Computed values

At the r2SCAN meta-GGA level, SnMg5Ca6 in Cmmm shows a spectral reflectance R(λ) at 450 nm of 55 %, a spectral reflectance R(λ) at 550 nm of 60 %, a spectral reflectance R(λ) at 633 nm of 61 % and a spectral reflectance R(λ) at 650 nm of 62 %.

According to r2SCAN meta-GGA, Ga12Zn6Ag in R-3 has a spectral reflectance R(λ) at 450 nm of 81 %, a spectral reflectance R(λ) at 550 nm of 81 %, a spectral reflectance R(λ) at 633 nm of 82 % and a spectral reflectance R(λ) at 650 nm of 82 %.

According to r2SCAN meta-GGA, Ga3Zn3Sc2 in Pmmm has a spectral reflectance R(λ) at 450 nm of 64 %, a spectral reflectance R(λ) at 550 nm of 62 %, a spectral reflectance R(λ) at 633 nm of 58 % and a spectral reflectance R(λ) at 650 nm of 57 %.

According to r2SCAN meta-GGA, RuSnS in P21/c has a spectral reflectance R(λ) at 450 nm of 46 %, a spectral reflectance R(λ) at 550 nm of 44 %, a spectral reflectance R(λ) at 633 nm of 42 % and a spectral reflectance R(λ) at 650 nm of 42 %.

At the r2SCAN meta-GGA level, YScCu4 in Immm shows a spectral reflectance R(λ) at 450 nm of 44 %, a spectral reflectance R(λ) at 550 nm of 61 %, a spectral reflectance R(λ) at 633 nm of 77 % and a spectral reflectance R(λ) at 650 nm of 78 %.

At the r²SCAN+rVV10 level, HgH in Fddd shows a spectral reflectance R(λ) at 450 nm of 47 %, a spectral reflectance R(λ) at 550 nm of 47 %, a spectral reflectance R(λ) at 633 nm of 46 % and a spectral reflectance R(λ) at 650 nm of 46 %.

According to r2SCAN meta-GGA, AuYCa2 in P4mm has a spectral reflectance R(λ) at 450 nm of 55 %, a spectral reflectance R(λ) at 550 nm of 61 %, a spectral reflectance R(λ) at 633 nm of 70 % and a spectral reflectance R(λ) at 650 nm of 71 %.

At the r²SCAN+rVV10 level, Y4InAsTe2 in P2/m shows a spectral reflectance R(λ) at 450 nm of 33 %, a spectral reflectance R(λ) at 550 nm of 33 %, a spectral reflectance R(λ) at 633 nm of 34 % and a spectral reflectance R(λ) at 650 nm of 34 %.

According to r²SCAN+rVV10, YLa4As5 in I4/m has a spectral reflectance R(λ) at 450 nm of 34 %, a spectral reflectance R(λ) at 550 nm of 32 %, a spectral reflectance R(λ) at 633 nm of 34 % and a spectral reflectance R(λ) at 650 nm of 35 %.

According to r2SCAN meta-GGA, ZnSrGe in P63/mmc has a spectral reflectance R(λ) at 450 nm of 42 %, a spectral reflectance R(λ) at 550 nm of 54 %, a spectral reflectance R(λ) at 633 nm of 54 % and a spectral reflectance R(λ) at 650 nm of 53 %.

At the r2SCAN meta-GGA level, In7Ag2La3 in R-3m shows a spectral reflectance R(λ) at 450 nm of 59 %, a spectral reflectance R(λ) at 550 nm of 60 %, a spectral reflectance R(λ) at 633 nm of 61 % and a spectral reflectance R(λ) at 650 nm of 61 %.

At the r2SCAN meta-GGA level, PdCu2 in I4/mmm shows a spectral reflectance R(λ) at 450 nm of 57 %, a spectral reflectance R(λ) at 550 nm of 62 %, a spectral reflectance R(λ) at 633 nm of 64 % and a spectral reflectance R(λ) at 650 nm of 65 %.